## rhombohedral LaAlO3 in R-3c, H migration by the interstitial mechanism, path: the lowest for long-range travel, charge +1
r2SCAN results
remark: rough, as the host's stress is far from linear; a rival form or path lies close; an unconfirmed saddle; it may have changed its form; not checked against measurements
minimum hopping barrier among orientations at ε = -1% under uniaxial stress σ ∥ [100]: 0.276 eV
minimum hopping barrier among orientations at ε = +1% under uniaxial stress σ ∥ [100]: 0.199 eV